Computed values

According to one-shot HSE06 on r²SCAN+rVV10 orbitals and geometries, a free-standing (110) film of 8 cation layers cut from polar orthorhombic (Pca21) HfO2 (polar axis c, with 1 × (O replaced by 2 Cl) on each face per 36 Å² cell) (remark: not checked against measurements; the k-mesh can miss a band edge) has an electron affinity (from the bulk band edge, mean of both faces) of 3.37 eV.

According to rev-vdW-DF2//r²SCAN+rVV10, the ligand transfer F* + SiCl4 → Cl* + SiFCl3, which hands Cl to a top Hf atom (originally bonded to 6 F) on amorphous form of HfF₄ (1.39 nm² cell) (remark: r2SCAN+rVV10 missed its lab check on barriers; one site of one small amorphous model) has an activation barrier (from the adsorbed state) of 0.71 eV, a transition-state energy (relative to the separated reactants) of 0.31 eV, a reverse barrier (from the adsorbed products) of 0.82 eV and an overall barrier (largest rise from any state to a later one, desorption included) of 0.71 eV.

According to HSE06 on r²SCAN geometries, an O atom (bonded to 1 In and 2 Zn; 3.60 Å from the defect) at interstitial H (charge -1; as H on metal; nearest metals Zn at 1.6 Å, In at 2.1 Å, Zn at 2.6 Å, Zn at 3.2 Å and Zn at 3.2 Å) in amorphous oxide of In and Zn in the atomic ratio 1:5 (remark: such values missed their lab check; a learned potential made the glass; usually not the lowest form at this charge; the sign means little, as η is near 1) has a quadrupole coupling C_Q of ¹⁷O of 3.70 MHz.

According to ωB97M-V//ωB97X-D3(BJ), gaseous La(iPrCp) (name: (isopropylcyclopentadienyl)lanthanum) (remark: not checked against measurements; a ground state's spin is unsure; spin-contaminated; not a one-electron transition, so may not be a spectrum's first strong band) has a vertical ionization energy of 4.73 eV.